Computed values

Task: estimate the r2SCAN+rVV10 fit to orders result for the chromium tungsten fluoride CrWF6 [R-3].
Answer: spin-wave stiffness constant from a fit to the energies of magnetic configurations 45 meV Å²

Q: What does r2SCAN+U fit to orders give for CrWO4 [Cmmm]?
A: The spin-wave stiffness constant from a fit to the energies of magnetic configurations is 93 meV Å².

Task: estimate the r2SCAN+U fit to orders result for LuMgV2O6 [P21].
Answer: spin-wave stiffness constant from a fit to the energies of magnetic configurations 75 meV Å²